DFT results

Task: estimate the DFT-PBEsol result for the (110) cubic CrMnSiV surface (space group #216) (4.0 Å thick film) (remark: doubtful).
Answer: electronic density of states near the Fermi level (within about 0.2 eV) 0.932 states/eV per atom, spin polarization near the Fermi level -2.06 % and maximum site-projected spin moment 1.897 μ_B

Q: What does DFT (r2SCAN) give for a neutral vacancy on the Pd sublattice (site 2 of 2) in tetragonal NiPd6Ti (space group #123) (vs. pure elements, 32 atoms/cell) (remark: doubtful)?
A: The E_form is 0.9 eV.

Q: What does hybrid DFT (HSE06) give for the (001) monoclinic O5Sc2Sr2 surface (space group #12) (11.1 Å thick film)?
A: The calculated band gap Eg is 4.6 eV.

Q: What does DFT (LDA) give for a neutral vacancy on the Cu sublattice (4-fold site) in orthorhombic CaCuO2 (space group #65) (32-atom supercell)?
A: The electronic density of states near the Fermi level (within about 0.4 eV) is 0.297 states/eV per atom.

Task: estimate the DFT-PBEsol result for the (11-20) surface of Zr3NbC2N2 (space group R-3m) (8.1 Å film).
Answer: electronic density of states near the Fermi level (within about 0.2 eV) 0.370 states/eV per atom

Task: estimate the DFT (r2SCAN) result for monoclinic Ge2HfNi2Si2Zr3 (space group #8).
Answer: calculated band gap Eg 0.0 eV

Q: What does r2SCAN+D3(BJ) give for an Al substitutional on In (site 4 of 4) in monoclinic In4N5Sc (space group #8) (sublattice concentration 1/12)?
A: The substitution energy is -2.7 eV.

Q: What does DFT (r2SCAN) give for a neutral Pt-on-Pd antisite (site 3 of 7) in PtPd14Cu (space group Amm2) (48-atom cell)?
A: The avg. 1NN radial relaxation around the defect (+ outward, − inward) is -0.001 angstrom and the largest atomic shift in the host crystal is 0.011 angstrom.